Calculated properties

DFT-PBEsol run on NiPtGeSi (Pm, monoclinic) (remark: doubtful: it includes the strain energy of another functional's geometry) finished: formation energy per atom = -0.52 eV atom⁻¹
DFT-PBE run on Li5In3O4 (C2/m, monoclinic) finished: formation energy per atom = -1.24 eV atom⁻¹
DFT (LDA) run on Al3Ga2YN6 (P3m1, trigonal) (remark: doubtful: it includes the strain energy of another functional's geometry) finished: formation energy per atom = -1.27 eV atom⁻¹
rev-vdW-DF2 run on Zr2Pb2Se3Te3 (Amm2, orthorhombic) finished: formation energy per atom = -0.69 eV atom⁻¹
PET-OMat-S (machine-learned potential) run on Co2IrTa (P4/mmm, tetragonal) finished: formation energy per atom = -0.40 eV atom⁻¹
PET-OMat-S (machine-learned potential) run on SnGaAg4Mn2 (R-3m, rhombohedral) finished: formation energy per atom = 0.12 eV atom⁻¹
DFT-PBEsol run on LaPIn2O6 (P-3m1, trigonal) finished: formation energy per atom = -1.71 eV atom⁻¹
DFT-PBEsol run on AlBN2 (Cm, monoclinic) finished: formation energy per atom = -1.01 eV atom⁻¹
PET-OMAD-S (machine-learned potential) run on TiZrN2 (C2/m, monoclinic) finished: formation energy per atom = -1.91 eV atom⁻¹
rev-vdW-DF2 run on Ga2PI (P3m1, trigonal) finished: formation energy per atom = -0.22 eV atom⁻¹
DFT-PBE run on AlZnEuP2 (P2/m, monoclinic) finished: formation energy per atom = -0.71 eV atom⁻¹
DFT-PBE run on CoTaC2 (Pnma) finished: formation energy per atom = 0.17 eV atom⁻¹
PET-MAD-S 1.6 (machine-learned potential) run on CaSrF4 (P4/mmm, tetragonal) finished: formation energy per atom = -4.26 eV atom⁻¹
DFT-PBE run on SnYGe (Cmcm, orthorhombic) finished: formation energy per atom = -0.54 eV atom⁻¹
PW91 run on MoV2NbO6 (R3, rhombohedral) (remark: doubtful: it includes the strain energy of another functional's geometry) finished: formation energy per atom = -2.13 eV atom⁻¹
DFT (LDA) run on CsRbW4O12 (F-43m) (remark: doubtful: it includes the strain energy of another functional's geometry) finished: formation energy per atom = -2.50 eV atom⁻¹
vdW-DF2 run on β-Zn2P2O7 (C2/m, monoclinic) finished: formation energy per atom = -2.08 eV atom⁻¹ [expt.: Zn2P2O7 (C2/c): formation enthalpy = -600 kcal/mol (single crystal, 298.15 K)]
revPBE run on T2-Al2MgC2 finished: formation energy per atom = -0.11 eV atom⁻¹
PET-OMat-S (machine-learned potential) run on GeIn2S2Te2 (I-4m2, tetragonal) finished: formation energy per atom = -0.19 eV atom⁻¹
MACE-MPA-0 (machine-learned potential) run on GaLiO2 (P4mm, tetragonal) (remark: doubtful: it includes the strain energy of another functional's geometry) finished: formation energy per atom = -1.70 eV atom⁻¹
MACE-MPA-0 (machine-learned potential) run on YGaO3 (R-3c, rhombohedral) finished: formation energy per atom = -2.79 eV atom⁻¹
DFT (LDA) run on SbB3O6 (C2, monoclinic) finished: formation energy per atom = -2.35 eV atom⁻¹
RPBE run on ZrHfSi2O8 (C222, orthorhombic) (remark: doubtful: it includes the strain energy of another functional's geometry) finished: formation energy per atom = -2.62 eV atom⁻¹
SevenNet-l3i5+D3(BJ) (machine-learned potential) run on GaAl2P3 (Imm2) finished: formation energy per atom = -0.53 eV atom⁻¹